Computed values

| Compound | Symmetry | Method | Density of electronic states g(E) within roughly 0.2 eV on either side of the Fermi level [states/eV per atom] |
|---|---|---|---|
| LaPdPt4 | Cmmm | DFT (r2SCAN) | 0.719 |